Computed values

At the PET-OMat-S (machine-learned potential) level, HgPb2Sn3Te6 (#12) shows a B0 of 36 GPa.
According to PET-OMat-S (machine-learned potential), Zr2WRh (#123) has a B0 of 163 GPa.
At the HSE06 level, Cs2AuF (#166) shows a B0 of 13 GPa.
At the PBEsol level, CdBeZn2S4 (#160) shows a B0 of 75 GPa.
At the PBEsol level, Sr2Cu2Ga (#71) shows a B0 of 35 GPa.
At the PBEsol level, CuSi2P3 (#44) shows a B0 of 105 GPa.
According to PBEsol, BNbO4 (#216) has a B0 of 133 GPa.
At the SevenNet-l3i5 (machine-learned potential) level, YGa4ScN6 (#156) (remark: doubtful: the cell is unstable against strain in DFT) shows a B0 of 154 GPa.
At the MACE-MPA-0 (machine-learned potential) level, WMnMoAl (#216) shows a B0 of 188 GPa.
According to PBEsol, Au3NbSeTe3 (#160) has a B0 of 33 GPa.
At the PET-OMAD-S (machine-learned potential) level, CuAgIn2S4 (I-4) shows a B0 of 67 GPa.
According to rVV10+SOC, PoAlGaS4 (#82) has a B0 of 24 GPa.
At the PET-OMat-S (machine-learned potential) level, SrAgAuGe2 (#119) shows a B0 of 62 GPa.
At the PBEsol level, HfTiTaN3 (#107) shows a B0 of 291 GPa.
According to EAM (force field), W7Cu (#12) has a B0 of 260 GPa.
According to MACE-MPA-0 (machine-learned potential), CaZrZnGa (#216) has a B0 of 61 GPa.